Calculated properties

anatase TiO2 [I41/amd], Ce on Ti's site / r²SCAN with HSE06 band edges (remark: the carriers may be the host's own; a charge may not be stable; not checked against measurements) / ZPL energy for electron capture by the +2 charge state 2.73 eV / E_rel (e⁻ capture at q = +2) 2.82 eV / mean phonon energy ħω for electron capture at q = +2 19 meV / lower bound on the Huang–Rhys factor S for electron capture in charge state +2 149.5 / classical barrier for electron capture by multiphonon emission at a center of charge +2 0.00 eV
an extra Ir atom in amorphous TaB2, relaxed from the largest voids, mean over sites / PBEsol on r²SCAN geometries (remark: not checked against measurements; a learned potential made the glass) / solution energy relative to bulk Ir 0.01 eV